Computed values

LiO8 (space group P-1, triclinic) | PBEsol | density of states N(E) averaged over approximately E_F ± 0.2 eV 0.325 states/eV per atom